CH3Cl3Sn in Pnma, orthorhombic by r2SCAN+rVV10 => closest C–H contact distance 1.09 Å, closest Sn–C contact distance 2.12 Å, closest Sn–Cl contact distance 2.32 Å
LaCr3Ti4O12 in Im-3 by r2SCAN+U => closest Ti–O contact distance 1.99 Å, closest Cr–O contact distance 2.05 Å, closest La–O contact distance 2.64 Å